Calculated properties

According to G0W0@ωB97X-D3(BJ)//ωB97X-D3(BJ), gaseous SeO2(OH)2 (name: dihydroxodioxoselenium) (remark: not checked against measurements) has a binding energy of occupied level 11 (counted from the highest, with levels of like energy grouped) of 22.7 eV, a binding energy of occupied level 12 (counted from the highest, with levels of like energy grouped) of 30.9 eV, a binding energy of occupied level 13 (counted from the highest, with levels of like energy grouped) of 31.9 eV, a binding energy of occupied level 14 (counted from the highest, with levels of like energy grouped) of 33.3 eV and a binding energy of occupied level 15 (counted from the highest, with levels of like energy grouped) of 35.3 eV.